Q: What does r²SCAN+rVV10 give for SiMe2(NMe2)2 adsorbed on bare InP(110) (undissociated, 0.68 molecules/nm²)?
A: The surface distortion energy is 0.26 eV, the ΔE_def of the adsorbate is 0.30 eV, the interaction term of the adsorption energy, with adsorbate and surface in their deformed geometries is -1.78 eV and the Ec^nl contribution to E_ads is -0.53 eV.

Q: What does harmonic transition-state theory on RPBE//rev-vdW-DF2 give for the reaction N2H4* → NH2NH* + H* on Ru(0001) precovered with 1.3 chd per nm² (1.59 nm² cell, chd: 1,3-cyclohexadiene) (remark: the search may have missed a lower arrangement of the layer; any barrier to entering the layer is left out)?
A: The log10 of the probability of reaction per impinging gas molecule at 300 °C, provided the layer does not block it is -6.1.

Task: estimate the harmonic transition-state theory on RPBE//rev-vdW-DF2 result for the reaction RhCl(CO)2* → RhCl(CO)* + CO* on Si-terminated MnP-type RhSi(011) (axes b < a < c) precovered with 12.6 H per nm² (slab area 1.58 × 10⁻¹⁴ cm² per cell) (remark: the barrier may be too high, as the path starts above the reactants' lowest state; the saddle has no imaginary mode on a rigid slab; the layer rearranges into a higher form than its reference, and a lower one may exist; may be too fast, as any rise to the separated fragments isn't counted).
Answer: log10 of the probability of reaction per impinging gas molecule at 300 °C, provided the layer does not block it -8.8

Q: What does r2SCAN give for the N_{i}–Fe_{Ga} center in gallium(III) nitride (GaN) (total spin moment of 3 μB in the +1 charge state and 4 μB in the 0 charge state, with a metastable structure in the +1 charge state) (remark: may be a broken-symmetry spin state; such values missed their lab check)?
A: The full width at half maximum of the emission band at 0 K for electron capture at charge +1 is 0.42 eV.

Q: What does PBEsol at r²SCAN's lattice give for Al on Hf's site next to N on O's site in HfZrO4 in Pc (polar orthorhombic phase, Hf and Zr in alternate (001) planes, charge +1, at a 3-fold site of O, C1 symmetry, local vibrational mode: the only one, mainly a stretch of O-N) (remark: its lab check passed, but had no case like this)?
A: The harmonic vibrational wavenumber is 951 1/cm.

Task: estimate the transition-state theory on r²SCAN+rVV10 with PBEsol's prefactor result for a single Cr adatom on Rh(110) (remark: this method missed its lab check on barriers; the slab's magnetism may be an artefact).
Answer: hopping rate per path in the second easiest direction at 25 °C 3.5e-08 s⁻¹, hopping rate per path in the second easiest direction at 100 °C 0.00031 s⁻¹, hopping rate per path in the second easiest direction at 250 °C 9.9 s⁻¹ and hopping rate per path in the second easiest direction at 400 °C 3100 s⁻¹

Task: estimate the r²SCAN+rVV10 result for the etch step CCl4(g) → CCl3 (on 2 Mg) + Cl (on 2 Mg), where the CCl3 is held only through its Cl, with no bond from its C to the surface (CCl4 breaking its C-Cl bond) on clean MgO(100) (simulation box with 1.41 nm² in-plane area) (remark: not checked against measurements; a far lower form of the product probably exists).
Answer: product energy minus the sum of the isolated reactant energies 0.83 eV

Task: estimate the r2SCAN result for Si:Zn (Fd-3m, 3.12 at.% substitutional, N_Zn = 1.5×10²¹ cm⁻³) (non-SOC calculation, ordered array of neutral impurities, host at its undoped r2SCAN lattice constants) (remark: the same calculation in HSE06 missed its lab check; the band is ill-defined at some k-points; the mass is rough, as the band is strongly mixed).
Answer: hole optical mass 0.459 mₑ and plasma energy Ep without background dielectric screening 3.05 eV

Q: What does r²SCAN+rVV10 give for a Cl atom (bonded to Ti) of intact adsorbed TiCl4 on pristine (101) facet of anatase TiO2 (adsorbate coverage of 0.86 per nm²)?
A: The chlorine–titanium bond length is 2.22 Å and the vertical offset Δz from the highest non-H atom of the pre-adsorption surface is 3.4 Å.

Task: estimate the r²SCAN with HSE06 band edges result for the Ir_{La} defect in hexagonal lanthana in P-3m1, trigonal (remark: such peaks were too low in GaN).
Answer: luminescence band maximum for radiative capture of a hole by the defect with charge -1 1.75 eV

Q: What does PBE0-D3(BJ)//ωB97X-D3(BJ) give for the gas-phase dissociative electron attachment e⁻ + RuH(hfac)(CO)2 → Ru(hfac)(CO)2⁻ + H (hfac: hexafluoroacetylacetonato) (remark: not checked against measurements)?
A: The 0 K thermochemical limit for the reaction is 0.18 eV.

Task: estimate the B3LYP-D4/C-PCM with no outer waters result for aqueous-phase [Ni(NH3)3(H2O)3]3+ (S = 1/2 state in an octahedral environment).
Answer: maximum harmonic frequency ω_max 3806 1/cm